{"compound": "HgPbTe₂", "space_group": "P4/mmm, no. 123", "system": "lattice fixed to that of CdHgTe₂", "method": "PBEsol+D3(BJ)", "remark": "doubtful", "average DOS within approximately ±0.2 eV of the Fermi level [states/eV per atom]": 0.413, "average vF [10⁵ m/s]": 6.251}
{"compound": "MoWTa₂C₄", "space_group": "Amm2, no. 38", "system": "ε_biax = -3% in the (010) plane", "method": "GGA-PBE", "average DOS within approximately ±0.2 eV of the Fermi level [states/eV per atom]": 0.606}
{"compound": "Mo2RhNiAl4", "space_group": "R-3m", "system": "at 4 GPa", "method": "LDA", "average DOS within approximately ±0.2 eV of the Fermi level [states/eV per atom]": 1.048}
{"compound": "NbOS", "system": "2D form, in-plane strain: -1.2%, biaxial", "method": "GGA-PBEsol", "average DOS within approximately ±0.2 eV of the Fermi level [states/eV per atom]": 1.168, "elastic strain energy [meV atom⁻¹]": 5.426, "average in-plane stress σ2D (+ tensile, − compressive) [N/m]": -2.590}
{"compound": "AgIn2", "space_group": "R3m", "system": "+1.5% uniaxial strain along [11-20]", "method": "LDA", "remark": "doubtful: the cells may differ in a second way, such as a distortion that only some of them made, so their differences needn't come from the stated change", "average DOS within approximately ±0.2 eV of the Fermi level [states/eV per atom]": 0.351, "elastic strain energy [meV atom⁻¹]": -4.746, "longitudinal stress in uniaxial tension (+) or compression (−) [GPa]": 0.697}
{"compound": "SnGeSb₂Se₅", "space_group": "R3m, no. 160", "method": "r²SCAN+rVV10", "remark": "doubtful", "average DOS within approximately ±0.2 eV of the Fermi level [states/eV per atom]": 0.084}
{"compound": "CuIn₂", "space_group": "I4/mcm, no. 140", "system": "at 20 GPa", "method": "GGA-PBEsol", "average DOS within approximately ±0.2 eV of the Fermi level [states/eV per atom]": 0.310, "enthalpy difference with respect to the Fm3̄m structure [meV atom⁻¹]": -122.3}
{"compound": "Mn₂STe", "space_group": "P2₁/m, no. 11", "method": "GGA-PBE", "remark": "doubtful", "average DOS within approximately ±0.2 eV of the Fermi level [states/eV per atom]": 0.092}
{"compound": "ZnNd₂O₄", "space_group": "I4/mmm, no. 139", "method": "GGA-PBEsol", "average DOS within approximately ±0.2 eV of the Fermi level [states/eV per atom]": 1.524, "degree of spin polarisation around EF [%]": 99.82, "highest spin magnetic moment among all atomic sites [Bohr magnetons]": 2.820}
{"compound": "IrSi (iridium monosilicide)", "space_group": "P6₃mc, no. 186", "method": "GGA-PBEsol", "average DOS within approximately ±0.2 eV of the Fermi level [states/eV per atom]": 0.519, "average vF [10⁵ m/s]": 5.874, "E − E(Pnma) [meV atom⁻¹]": 687.1}
{"compound": "Co3NiSi4", "space_group": "R3", "system": "+2.4% uniaxial strain along [0001]", "method": "LDA", "average DOS within approximately ±0.2 eV of the Fermi level [states/eV per atom]": 0.393, "elastic strain energy [meV atom⁻¹]": 5.700, "longitudinal stress in uniaxial tension (+) or compression (−) [GPa]": 7.242}
{"compound": "SiSeBr₂", "space_group": "C2/m, no. 12", "method": "r²SCAN", "average DOS within approximately ±0.2 eV of the Fermi level [states/eV per atom]": 0.257}